DFT results

[PBEsol on r2SCAN+rVV10 geometries] substrate-free HfO2 film with a thickness of 6 cation layers, cut parallel to the (001) plane of the polar Pca21 crystal, polar axis c, 1×2 cell, with 2 × (OH⁻ added on the positive face and H⁺ added on the negative face), doped with 1 Y for Hf and 1 interstitial H per 52 Å² cell, dopants in the outermost cation layer at the polarization's negative face (remark: not checked against measurements): solution energy (taking up bixbyite Y2O3 and H2O and giving off monoclinic HfO2) = -1.614 eV per Y